Calculated properties

compound	space group	functional	remark	formation energy referenced to the C2/m phases of CdSn$_2$ZnTe$_4$ and BeSn$_2$ZnTe$_4$ [meV per atom]
Zn$_2$Sn$_4$CdBeTe$_8$	P$\bar{1}$	vdW-DF2	doubtful: it includes the strain energy of another functional's geometry	5.501